DFT results

According to rVV10, the In_Sn defect (next to 3 S) in ordered SnS0.5Se0.5 (R3m, no. 160) (1 in 14) has a computed gap between filled and empty levels of 0.000 eV.

According to hybrid DFT (HSE06), the In_Si defect (site 1 of 6) in C4 Ge3 Si6 Sn1 (P1, no. 1) (1 in 18) has a density of states within about 0.4 eV of the Fermi level of 0.080 states/eV per atom.

According to HISS, a (0001) film of Ru4Co (about 11 Å thick ({111} on the underlying cubic axes), with Cu for the outermost Ru) (remark: doubtful) has a work function of 4.22 eV.

According to hybrid DFT (HSE06), the (100) surface of ZrMoN (P4/nmm) (8.0 Å film) has a computed band gap of 0.00 eV.

According to DFT (PBEsol), As2 Ca1 La1 Pd2 (P-3m1, no. 164) has a volume of 21.2 Å³/atom.

According to DFT (r2SCAN), a two-dimensional structure of Hf3 S10 V2 (C2/m, no. 12) (2 layers) has a density of states within about 0.2 eV of the Fermi level of 0.315 states/eV per atom, a spin polarisation near the Fermi level of 89.81 % and a largest spin moment on one atom of 1.181 μB.

At the DFT (r2SCAN) level, the (11-20) surface of NiAgAl3 (R3m) (8.5 Å film) shows a mean distance to the nearest neighbour of 2.540 Å, a distance between the film's outermost nuclei of 7.090 Å and a shortest distance between two atoms of 2.264 Å.

At the DFT (PBEsol) level, Sc substituting for Ta in Ti2TaRuAl4 (Pmm2) (1 in 4) shows a density of states within about 0.4 eV of the Fermi level of 0.700 states/eV per atom.

According to DFT (PBEsol), the (11-20) surface of CsCrSe2 (R-3m) (9.6 Å film) has a largest spin moment on one atom of 3.045 μB.

At the hybrid DFT (HSE06) level, the V_Te× defect (site 3 of 3) in ordered MoS0.5Te1.5 (P3m1, no. 156) (24-atom cell) shows a computed widest gap near the Fermi level of 0.522 eV and a computed gap between filled and empty levels of 0.522 eV.

According to DFT (PBEsol), CrCo3 (Pm-3m) (remark: doubtful) has a density of 9.305 g/cm³.

According to DFT (LDA), Cu2 Lu2 Pb1 Se6 Sr1 (Amm2, no. 38) (remark: doubtful: it includes the strain energy of another functional's geometry) has a formation energy of -1.26 eV/atom.

According to PET-MAD-S 1.6 (machine-learned potential), ordered Ta0.5Nb2.5B4 (C2, no. 5) has a shear modulus (Hill average) of 188.9 GPa, a Young's modulus (Hill average) of 442.8 GPa, a highest zone-centre vibration of the computed cell of 737.9 cm⁻¹, an energy of mixing from Ta3B4 and Nb3B4 in the Immm structure of -2.640 meV/atom, a Poisson's ratio (Hill average) of 0.172 and a longitudinal speed of sound in a polycrystal of 7.590 km/s.

According to r2SCAN+rVV10, the (10-10) surface of Br6 Cs2 Mn1 Sr1 (P-3m1, no. 164) (13.3 Å film) has a net magnetic moment of 0.50 μB/atom.

At the MACE-MPA-0 (machine-learned potential) level, the Mg_Au× defect (next to 6 Au, 1 Ga and 7 Mg) in Au6 Ga1 Mg5 (C2/m, no. 12) (24-atom cell, from the pure elements) shows a formation energy of 0.59 eV.

According to r2SCAN+SOC, the V_P× defect (site 2 of 3) in ordered NbAs0.375P0.625 (Cmm2, no. 35) (32-atom cell) has a density of states within about 0.4 eV of the Fermi level of 0.354 states/eV per atom.

According to HSEsol, the As_P defect in P1 Pd4 Sb3 Sr2 (P-4m2, no. 115) (1 in 4) has a density of states within about 0.4 eV of the Fermi level of 0.386 states/eV per atom.

At the hybrid DFT (HSE06) level, Br substituting for Se (next to 2 Ge and 1 Sn) in a sheet of SnGeSe2 (1 in 16) (remark: doubtful: it relaxed to a cell whose proportions differ from the given one's by over 8%) shows a work function of 4.20 eV.

According to DFT (PBEsol), the (001) surface of MgZrRh (Pnma) (4.1 Å film) has a density of states within about 0.2 eV of the Fermi level of 0.911 states/eV per atom.

According to CHGNet 0.3.0 (machine-learned potential), Ga2Al9InP6Sb6 (P1) (close pair) has an interaction energy of the pair (negative for attraction) of -0.098 eV.

According to PBEsol+DMFT, the (11-20) surface of CuAlF6 (R-3) (9.7 Å film) has a largest lasting moment of a d shell in the paramagnet of 1.825 μB and a largest instantaneous moment of a d shell of 1.866 μB.

At the PET-MAD-S 1.6 (machine-learned potential) level, a neutral Sn-on-W antisite (next to 1 S and 5 Se) in W3SnS4Se4 (Pm) (24-atom cell, from the pure elements) (remark: doubtful: it includes the strain energy of another functional's geometry) shows a formation energy of 3.41 eV.

According to DFT (PBEsol), C1 Ge6 Si1 Sn4 (Cm, no. 8) has a volume of 23.8 Å³/atom.

According to DFT (r2SCAN), Al5 As4 Ga1 In2 Sb4 (P1, no. 1) has a mean electron effective mass of 0.25 m_e.

At the r2SCAN+SOC level, the (0001) surface of Ba3 Ca1 Sr3 (P63/m, no. 176) (6.9 Å film) shows a density of states within about 0.2 eV of the Fermi level of 1.943 states/eV per atom.

According to DFT (r2SCAN), the Ag_Cu defect in Cu2 Ge1 Hg1 S1 Se3 (Cm, no. 8) (1 in 8) has a lattice constant a of 8.116 Å, a lattice constant b of 8.153 Å, a lattice constant c of 6.807 Å, a mean distance from the doped site to its 4 nearest neighbours of 2.582 Å and a change in volume per atom of 1.697 %.

At the DFT (PBEsol) level, ordered Li3As0.5Sb0.5 (P-6m2, no. 187) shows a volume of 17.7 Å³/atom.

At the BLYP level, the V_As× defect (site 2 of 4) in As2 Ga3 P1 (Pm, no. 6) (24-atom cell) shows a computed gap between filled and empty levels of 0.000 eV.

At the HISS level, Ag1 Au1 In2 Pd1 (P3m1, no. 156) shows a volume of 20.0 Å³/atom.

At the DFT (PBEsol) level, La2 O6 Sr1 Zr1 (R3, no. 146) shows a shear modulus (Hill average) of 47.33 GPa, a Young's modulus (Hill average) of 124.2 GPa, an elastic constant C11 of 222.8 GPa and an elastic constant C12 of 121.0 GPa.

According to PBEsol+DMFT, Cu1 Sb2 Ti5 (I4/mcm, no. 140) has a largest lasting moment of a d shell in the paramagnet of 0.283 μB and a largest instantaneous moment of a d shell of 1.704 μB.

According to r2SCAN+D3(BJ), BaSrRhO3 (C2/m) has a volume of 15.9 Å³/atom.